La3MgZn8 in R3m; DFT-r2SCAN; hyperbolic window width 0.00 eV; average interband contribution to Im(ε) in the 800–2500 nm range 68
ScHfIn6 in P4/mmm; DFT-r2SCAN; hyperbolic window width 0.00 eV; average interband contribution to Im(ε) in the 800–2500 nm range 38
CaRhSb2 in P4/nmm; DFT-r2SCAN; hyperbolic window width 0.41 eV; average interband contribution to Im(ε) in the 800–2500 nm range 27
Y6Ir5Pd in Immm; DFT-r2SCAN; hyperbolic window width 0.00 eV; average interband contribution to Im(ε) in the 800–2500 nm range 45
CoPd3Te8 in C2/m; r2SCAN+rVV10; hyperbolic window width 0.00 eV; average interband contribution to Im(ε) in the 800–2500 nm range 49
NiCu3 in I4/mmm; DFT-r2SCAN; hyperbolic window width 0.00 eV; average interband contribution to Im(ε) in the 800–2500 nm range 30
Y2Hf2N3 in C2/m; DFT-r2SCAN; hyperbolic window width 0.00 eV; average interband contribution to Im(ε) in the 800–2500 nm range 26
Cu5ZnGe in Cmmm; DFT-r2SCAN; hyperbolic window width 0.00 eV; average interband contribution to Im(ε) in the 800–2500 nm range 43